Computed values

Calculations on the neutral nitrogen vacancy (VN) in HfN [I4/mmm] (Hf-rich chemical potentials, 32 atoms per supercell, biaxial ε_∥ = -1% in (001)) with DFT (PBE) (remark: doubtful: it includes the strain energy of another functional's geometry) yield an E_form of -0.4 eV.
Calculations on a neutral gallium-on-selenium antisite defect (GaSe) (site 1 of 3) in ordered GaSe0.75S0.25 [P3m1] (32-atom cell, chemical potentials of the pure elements) with DFT-LDA (remark: doubtful: it includes the strain energy of another functional's geometry) yield an E_form of 3.0 eV.
Calculations on the neutral tantalum vacancy (VTa) in ordered Ta0.5Nb0.5P [Imm2] (36-atom cell, chemical potentials of the pure elements) with vdW-DF-C09 (remark: doubtful: it includes the strain energy of another functional's geometry) yield an E_form of 4.6 eV.
With r2SCAN meta-GGA, we obtain for a neutral Sb vacancy in CaZn2AsSb [P3m1] (30-atom cell, from the pure elements) (remark: doubtful: it includes the strain energy of another functional's geometry) an E_form of 2.2 eV.
Calculations on the neutral aluminum vacancy (VAl) in ordered ScIn0.5Al0.5O3 [R3] (40-atom cell, chemical potentials of the pure elements) with DFT-LDA (remark: doubtful: it includes the strain energy of another functional's geometry) yield an E_form of 13.1 eV.
Calculations on the neutral yttrium vacancy (VY) in CaCu5-type YCu5 [P6/mmm] (36-atom simulation cell, Cu-rich chemical potentials) with PET-MAD-S 1.6 (machine-learned potential) yield an E_form of 2.1 eV.
Calculations on the neutral hydrogen interstitial (H_i) in Al2Cu [P-3m1] (Al-rich limit, 27-atom supercell under +2% (0001) biaxial strain ({111} of the parent cubic lattice)) with PBE+D3 (remark: doubtful: it includes the strain energy of another functional's geometry) yield an E_form of 0.5 eV.
With DFT (PBEsol), we obtain for the neutral fluorine interstitial (F_i) in Bi2GeO5 [Cmc2_1] (32-atom cell, chemical potentials of the pure elements) an E_form of -0.9 eV.
Calculations on the neutral gallium vacancy (VGa) (5-fold site) in LaCuGa3 [I4mm] (25-atom cell, chemical potentials of the pure elements) with PET-OMAD-S (machine-learned potential) yield an E_form of 1.2 eV.
Calculations on a neutral thallium self-interstitial (Tl_i) in PtTl2 [I4/mcm] (24-atom simulation cell, Tl-rich chemical potentials) with r2SCAN meta-GGA (remark: doubtful) yield an E_form of 2.3 eV.
With DFT (PBEsol), we obtain for a neutral gallium self-interstitial (Ga_i) in wurtzite GaP [P6_3mc] (36-atom simulation cell, Ga-rich chemical potentials) an E_form of 2.8 eV.
Calculations on a neutral lead-on-selenium antisite defect (PbSe) (site 2 of 3) in ordered PbSe0.5Te0.5 [P1] (24-atom cell, chemical potentials of the pure elements) with SevenNet-l3i5 (machine-learned potential) yield an E_form of 2.1 eV.